Computed values

[GGA-PBEsol] RbInPH (P6₃mc): minimum optical phonon frequency ω_min at the Γ point (imaginary modes negative) = 46.39 cm⁻¹
[GGA-PBEsol] CuTaO3 (C2/m): minimum optical phonon frequency ω_min at the Γ point (imaginary modes negative) = 41.50 cm⁻¹, orientationally averaged electronic relative permittivity εr,∞ = 5.391, n_avg (long-wavelength limit, mean over directions) = 2.322
[HSE12s] Y₂ZrN₃ (P-3m1), at p = 12 GPa: minimum optical phonon frequency ω_min at the Γ point (imaginary modes negative) = 152.0 cm⁻¹
[r²SCAN] NbMoN (P4/nmm), biaxial ε∥ = -2%, (001) plane: minimum optical phonon frequency ω_min at the Γ point (imaginary modes negative) = 146.7 cm⁻¹
[B3LYP] CdSbP (C2), +1.5% uniaxial strain along [100], other dimensions held: minimum optical phonon frequency ω_min at the Γ point (imaginary modes negative) = 47.61 cm⁻¹
[LDA] Ni2P (Fm-3m): minimum optical phonon frequency ω_min at the Γ point (imaginary modes negative) = 246.2 cm⁻¹
[r²SCAN+D3(BJ)-ATM] Al₃BP₃As (Pmm2): minimum optical phonon frequency ω_min at the Γ point (imaginary modes negative) = 99.60 cm⁻¹
[GGA-PBEsol] VPt (P21/m) (remark: doubtful: it relaxed to a cell whose proportions differ from the given one's by over 8%): minimum optical phonon frequency ω_min at the Γ point (imaginary modes negative) = 94.70 cm⁻¹
[SOGGA] ordered Cd₀.₂₅Hg₀.₂₅Zn₀.₅Se (R3m): minimum optical phonon frequency ω_min at the Γ point (imaginary modes negative) = 22.54 cm⁻¹
[GGA-PBEsol] FeIr₂Rh (I-4m2), at p = 6 GPa: minimum optical phonon frequency ω_min at the Γ point (imaginary modes negative) = 145.6 cm⁻¹
[r²SCAN] ordered Cd₀.₂Mg₀.₈S₀.₈Se₀.₂ (R3m): minimum optical phonon frequency ω_min at the Γ point (imaginary modes negative) = 35.32 cm⁻¹
[r²SCAN] InGaS2 (Pmn21), -0.8% uniaxial strain along [010]: minimum optical phonon frequency ω_min at the Γ point (imaginary modes negative) = 51.77 cm⁻¹, average lattice thermal conductivity at 300 K = 6.849 W m-1 K-1, average κL at 300 K (isotopically pure) = 6.892 W m-1 K-1
[GGA-PBEsol] TiAu₂Al (P6₃/mmc): minimum optical phonon frequency ω_min at the Γ point (imaginary modes negative) = 49.68 cm⁻¹
[GGA-PBEsol] CsRhSe₂ (P-3m1): minimum optical phonon frequency ω_min at the Γ point (imaginary modes negative) = 54.46 cm⁻¹
[GFN1-xTB (tight binding)] InAl₃BP₅ (R3m): minimum optical phonon frequency ω_min at the Γ point (imaginary modes negative) = 41.69 cm⁻¹
[GGA-PBEsol] V₄GaC₂P (P-6m2): minimum optical phonon frequency ω_min at the Γ point (imaginary modes negative) = 112.0 cm⁻¹, basal-plane resistivity due to electron-phonon scattering at 300 K = 15.66 μΩ-cm, phonon contribution to the c-axis resistivity at 300 K = 60.27 μΩ-cm, electron-phonon coupling constant λ = 0.233, mean free path le of conduction electrons at 300 K = 8.188 nm
[GGA-PBEsol] BeCdGeS₃O (P1), biaxial ε∥ = -2%, (010) plane: minimum optical phonon frequency ω_min at the Γ point (imaginary modes negative) = 78.98 cm⁻¹, orientationally averaged electronic relative permittivity εr,∞ = 6.074, n_avg (long-wavelength limit, mean over directions) = 2.464
[PBEsol+D3] Na2PbSnCl6 (R3): minimum optical phonon frequency ω_min at the Γ point (imaginary modes negative) = 49.36 cm⁻¹
[PET-OMAD-S (machine-learned potential)] LaCu₂Zn₂ (I4/mmm), (110) in-plane biaxial strain of +3%, no out-of-plane cell relaxation: minimum optical phonon frequency ω_min at the Γ point (imaginary modes negative) = 81.80 cm⁻¹
[rigid-ion Morse (force field)] Zr2GeSnO8 (I-4): minimum optical phonon frequency ω_min at the Γ point (imaginary modes negative) = -59.35 cm⁻¹
[GGA-PBEsol] MgTaCo₂ (P4/mmm), biaxial ε∥ = -0.8%, (001) plane: minimum optical phonon frequency ω_min at the Γ point (imaginary modes negative) = 149.1 cm⁻¹
[r²SCAN] ordered ZnS₀.₂₅Se₀.₇₅ (P3m1): minimum optical phonon frequency ω_min at the Γ point (imaginary modes negative) = 44.88 cm⁻¹
[LDA] LiYPdSn (F-43m): minimum optical phonon frequency ω_min at the Γ point (imaginary modes negative) = 135.6 cm⁻¹
[GGA-PBEsol] Mg₄CuGa (I422), biaxial ε∥ = -1.5%, (100) plane: minimum optical phonon frequency ω_min at the Γ point (imaginary modes negative) = 113.0 cm⁻¹
[EAM (force field)] L12 TiCo₃ (Pm-3m): minimum optical phonon frequency ω_min at the Γ point (imaginary modes negative) = 175.6 cm⁻¹
[r²SCAN+D4] LiLuC2O6 (R-3), +2.4% uniaxial strain along [0001], other dimensions held: minimum optical phonon frequency ω_min at the Γ point (imaginary modes negative) = 96.06 cm⁻¹, orientationally averaged electronic relative permittivity εr,∞ = 2.857, n_avg (long-wavelength limit, mean over directions) = 1.690, birefringence Δn (ne − no) = -0.210
[optB88-vdW] Pt₂Al₃ (P-3m1): minimum optical phonon frequency ω_min at the Γ point (imaginary modes negative) = 98.97 cm⁻¹
[r²SCAN] Sr2CuS3 (Immm), on the lattice of Ba2CuS3: minimum optical phonon frequency ω_min at the Γ point (imaginary modes negative) = 66.37 cm⁻¹
[GGA-PBEsol] Nb₃TiC₂Sn₂ (P3m1): minimum optical phonon frequency ω_min at the Γ point (imaginary modes negative) = 74.40 cm⁻¹, basal-plane resistivity due to electron-phonon scattering at 300 K = 16.04 μΩ-cm, phonon contribution to the c-axis resistivity at 300 K = 72.68 μΩ-cm, electron-phonon coupling constant λ = 0.596, mean free path le of conduction electrons at 300 K = 6.570 nm
[PET-MAD-S 1.6 (machine-learned potential)] MgSnPAs (I2₁2₁2₁): minimum optical phonon frequency ω_min at the Γ point (imaginary modes negative) = 77.25 cm⁻¹
[HSE06+D3(BJ)] SnBrI₃ (P2₁), at p = 2 GPa (remark: doubtful): minimum optical phonon frequency ω_min at the Γ point (imaginary modes negative) = 17.13 cm⁻¹
[GGA-PBEsol] VRh₃ (Pm-3m), [111] axis strained uniaxially by -1.5%: minimum optical phonon frequency ω_min at the Γ point (imaginary modes negative) = 129.1 cm⁻¹